DFT results

SevenNet-l3i5+D3(BJ) (machine-learned potential) run on tetragonal BaPbSr2Hf4O12 (P4/mmm, tetragonal) (remark: doubtful: the cell and its end members may not have kept one structure) finished: energy of mixing from BaSrHf2O6 and PbSrHf2O6 in the P4/mmm structure = 2.343 meV/atom